Calculated properties

Hf1 S6 Se2 Zr3 (space group R-3m, rhombohedral) | HSE06 | ΔH<sub>f</sub> -1.7 eV/atom
Bi2 Pb2 S7 (space group Imma, orthorhombic) | PBEsol | ΔH<sub>f</sub> -0.1 eV/atom
Nb2Ir5Al (space group Pmmm) | PET-OMat-S (machine-learned potential) | ΔH<sub>f</sub> -0.6 eV/atom
Cd1 Ni2 Sc3 (space group P4/mmm, tetragonal) | PET-OMat-S (machine-learned potential) | ΔH<sub>f</sub> -0.4 eV/atom
O4 Pt1 Se1 (space group Cmcm, orthorhombic) | r2SCAN+rVV10 | ΔH<sub>f</sub> -0.6 eV/atom
Fe2 Nb1 Ti3 (space group P4/mmm, tetragonal) | SevenNet-0 (machine-learned potential) | ΔH<sub>f</sub> -0.3 eV/atom
Fe6 Ga1 Ge1 (space group P4/mmm, tetragonal) | GAM | ΔH<sub>f</sub> -0.2 eV/atom
NaAu3ZrSe2S2 (space group Cmm2) | r2SCAN+SOC | ΔH<sub>f</sub> -0.7 eV/atom
Co5 Nb1 Ti4 (space group P4/mmm, tetragonal) | PBEsol | ΔH<sub>f</sub> -0.4 eV/atom
Al2 Cu2 Ir1 Ni2 Pt1 (space group P-4m2, tetragonal) | RPA@r2SCAN | ΔH<sub>f</sub> -0.4 eV/atom
Zr6Zn7 (space group R-3m) | BLYP (remark: doubtful: it includes the strain energy of another functional's geometry) | ΔH<sub>f</sub> -0.2 eV/atom
S1 Se2 Y2 (space group C2/m, monoclinic) | PBEsol | ΔH<sub>f</sub> -2.0 eV/atom
Al2 O7 Ti2 (space group Fd-3m, cubic) | rSCAN (remark: doubtful: it includes the strain energy of another functional's geometry) | ΔH<sub>f</sub> -2.8 eV/atom
Al2 C2 Mn1 V3 (space group P3m1, trigonal) | SCAN+rVV10 (remark: doubtful: it includes the strain energy of another functional's geometry) | ΔH<sub>f</sub> -0.5 eV/atom
WMo3 (space group P21/m) | r2SCAN | ΔH<sub>f</sub> 0.4 eV/atom
AcCuF6 (space group R-3m) | HSE06 (remark: not the ground state) | ΔH<sub>f</sub> -2.9 eV/atom
Ni1 Ru2 W1 (space group P4/mmm, tetragonal) | RPA@r2SCAN | ΔH<sub>f</sub> 0.0 eV/atom
Cu5 Ga1 Zn4 (space group P4/mmm, tetragonal) | HSE06 (remark: doubtful: it includes the strain energy of another functional's geometry) | ΔH<sub>f</sub> -0.1 eV/atom
Ti2Co4GaAl (space group P4/mmm) | PBEsol | ΔH<sub>f</sub> -0.5 eV/atom
Cu1 Ni4 Pt5 (space group P4/mmm, tetragonal) | PBEsol | ΔH<sub>f</sub> -0.1 eV/atom
Ca1 Pb2 Se4 Sr1 (space group P2/m, monoclinic) | r2SCAN | ΔH<sub>f</sub> -1.5 eV/atom
Co1 Ge2 Pt2 Ti1 (space group P-6m2, hexagonal) | MACE-MPA-0 (machine-learned potential) | ΔH<sub>f</sub> -0.3 eV/atom
Au1 Ca2 S6 Sc1 (space group Fm-3m, cubic) | HSE06 (remark: doubtful: it includes the strain energy of another functional's geometry) | ΔH<sub>f</sub> -0.8 eV/atom
Pd1 Te6 V2 (space group C2/m, monoclinic) | LDA (remark: doubtful: it includes the strain energy of another functional's geometry) | ΔH<sub>f</sub> -0.3 eV/atom
MgHg2ZnSe4 (space group Aem2) | PBEsol | ΔH<sub>f</sub> -0.6 eV/atom
HfNb2Mo (space group Immm) | HSE06 (remark: doubtful: it includes the strain energy of another functional's geometry) | ΔH<sub>f</sub> 0.0 eV/atom
Hf1 Se6 Sr2 Ti1 (space group P4mm, tetragonal) | HSE06 (remark: doubtful: it includes the strain energy of another functional's geometry) | ΔH<sub>f</sub> -1.5 eV/atom
Fe3GaC2 (space group P63/mmc) | PET-OMat-S (machine-learned potential) | ΔH<sub>f</sub> 0.1 eV/atom
Co3 Mn2 Zn1 (space group P-3m1, trigonal) | BLYP (remark: doubtful: it includes the strain energy of another functional's geometry) | ΔH<sub>f</sub> 0.0 eV/atom
Mg3 Se4 Te2 Zn3 (space group P3m1, trigonal) | AM05 | ΔH<sub>f</sub> -0.8 eV/atom
Ba2 I1 K1 O6 (space group R-3, rhombohedral) | HSE06 | ΔH<sub>f</sub> -1.8 eV/atom
As1 Ga2 In8 P1 Sb8 (space group C222, orthorhombic) | r2SCAN | ΔH<sub>f</sub> -0.2 eV/atom